| Crystal | Space group | Case | Theory | Remark | Result |
|---|---|---|---|---|---|
| Cu$_5$CsSe$_3$(001) surface | Pmma | outermost layer Cs, subsurface 2 Se | DFT (r2SCAN) | The ionisation energy lies outside the usual range, so it may be wrong | outward relaxation of surface Cs atoms relative to the slab center -0.48 Å |
| CdSe | Fm-3m | - | DFT (r2SCAN) | - | Cd–Se nearest-neighbor distance 2.84 Å |
| TaAgBr$_6$ | C2/m | - | r2SCAN+rVV10 | - | layer thickness z$_{max}$ − z$_{min}$ from atomic coordinates 3.66 Å; interlayer spacing in the crystal 5.62 Å; closest atomic contact between neighboring layers 3.81 Å |
| LaSc$_{0.25}$Rh$_{0.75}$O$_3$ | Pnma | randomly substituted solid solution | hybrid DFT (HSE06) | - | calculated electronic band gap E$_g$ with SOC included 2.41 eV; calculated band gap bowing parameter 3.42 eV |
| SrCo2(PO4)2 | P-1 | (001) surface, ending in O over Co | r2SCAN+U | - | outward relaxation of surface O atoms relative to the slab center -0.09 Å |
| PuRbH$_2$Br$_8$ | P-1 | - | r2SCAN+rVV10 | - | H–Br nearest-neighbor distance 1.45 Å; Pu–Br nearest-neighbor distance 2.65 Å; Rb–Br nearest-neighbor distance 3.57 Å |
| C8H12Br2O4 | P21/c | Br vacancy, in equilibrium with the phases into which the crystal would decompose | r2SCAN+rVV10 with HSE06 band edges | - | formation energy (E$_F$ = E$_g$/2) 1.11 eV |
| CdHoCsTe$_3$ | Cmcm | Cs vacancy | r2SCAN+rVV10 with HSE06 band edges | 4f levels left out | acceptor ionization energy (0/−) 0.05 eV; charge-state transition level (0/−) under the CBM 2.15 eV |